First-principles data

At the r2SCAN level, Nb substituting for Zr (7-fold site) in Zr5Sn4 (P63/mcm) (1 in 20) shows a DOS within ~0.4 eV of EF of 0.524 states/eV per atom.
According to HSE06, the (010) surface of Cd4ZnS4Se (Imm2) (8.1 Å film) has a computed energy band gap of 2.47 eV.
According to HSE06, the (100) Pt₄Si surface (P4/nmm, #129) (thickness t = 7.9 Å) has a computed energy band gap of 0.00 eV.
At the r2SCAN level, an aluminum atom occupying a molybdenum lattice site (Al_Mo) in a sheet of MoTe₂ (11.1% Al-doped) (remark: doubtful: the moment doesn't fit the electron count, so bands are partly filled on this k-mesh) shows a net spin magnetisation per cell of 2.054 μB and a largest local spin magnetic moment μ_spin of 0.286 μB.
At the PBEsol level, Cu2SiO3 (Cmc21) (remark: doubtful: it relaxed to a cell whose proportions differ from the given one's by over 8%; without LO-TO splitting) shows a highest optical phonon frequency at Γ of 1013 cm-1.
According to rev-vdW-DF2, a neutral vacant selenium site (Va_Se) (site 2 of 7) in ordered HfS₀.₂₅Se₁.₇₅ (P3m1, #156) (36-atom supercell, referenced to the pure elements) has an E_form of 3.62 eV.
At the N12 level, K2NiF4-type Rb₂NiF₄ shows a largest local spin magnetic moment μ_spin of 1.533 μB.
According to HSE06, a (110) slab of Zr₃NbPd₂ (roughly 10 Å in thickness, a {110} face of the cubic parent, outermost palladium substituted with platinum) has a DOS within ~0.2 eV of EF of 0.798 states/eV per atom.